Computed values

| Formula | Space group | System | Functional | Remark | Result | experiment |
|---|---|---|---|---|---|---|
| Bi3SbS6 | P21/m | (10-2) surface, ending in S over SbS, from the bulk band edges | r²SCAN+rVV10 | - | electron affinity 4.62 eV | - |
| (101)-oriented chalcopyrite In0.5Al0.5As surface | - | terminated by a half-occupied layer of As over In | r²SCAN+rVV10 | - | tensile surface stress averaged over directions 1.7 N/m | - |
| stannite-type copper magnesium tin sulfide | - | interstitial H, in the growth that favours it most | r²SCAN with HSE06 band edges | - | formation energy with Fermi level in mid gap 1.51 eV | - |
| Ag2Zn3F8 | C2/m, #12 | Li substituting for Zn, site 2a at 0 0 0 | DD-RSH-CAM | further charges may be stable | transition level above valence band (0/-1) 2.83 eV; transition level below conduction band (0/-1) 4.18 eV | - |
| Sr6HfO8 | Fm-3m, #225 | neutral vacancy on the O sublattice, site 24e at 0.21 0 0, O-rich | DFT (r2SCAN) | - | unrelaxed formation energy 6.99 eV; change of net moment 0.0 μB | - |
| 3C-gallium phosphide | - | Si substituting for P | r²SCAN with HSE06 band edges | - | transition level above valence band (0/-1) 0.21 eV; transition level below conduction band (0/-1) 2.05 eV | GaP (F-43m): defect level above the valence band = 0.203 eV (for Si, acceptor, on P site), defect level above the valence band = 0.203 eV (for Si, acceptor, P site, optical or Hall) |
| calcium magnesium pyrophosphate | P-1, #2 | vacancy on the Mg sublattice | r²SCAN with HSE06 band edges | - | transition level above valence band (+2/+1) 0.32 eV; transition level below conduction band (+2/+1) 6.89 eV; transition level above valence band (-1/-2) 2.46 eV; transition level below conduction band (-1/-2) 4.75 eV | - |
| 2H-molybdenum disulfide | P63/mmc, #194 | pair made of P substituting for S and a vacancy on the Mo sublattice | DFT (r2SCAN) | P_S–v_Mo(0) can rearrange into a lower defect; P_S–v_Mo(-1) can rearrange into a lower defect; P_S–v_Mo can rearrange into a lower defect | transition level above valence band (0/-1) 0.11 eV | - |